Computed values

Compound; Space group; Case; Method; Result
trigonal Be4Zn2Se5Te; P3m1; +1% (0001) biaxial strain; GW (G0W0@HSE06); calculated smallest valence-to-conduction band gap at the same k-point 3.477 eV
triclinic C4H10Br2AuN10; P-1; -; r²SCAN+D3(BJ); electronic DOS in a window of about ±0.4 eV centered on the Fermi energy 0.104 states/eV per atom
hexagonal SrFe2HfO6; P-6m2; -; PET-OMat-S (machine-learned potential); cell volume per atom 14.3 Å³ per atom
orthorhombic KNaTa2O6; Amm2; +3% (100) biaxial strain; SevenNet-0 (machine-learned potential); cell volume per atom 13.4 Å³ per atom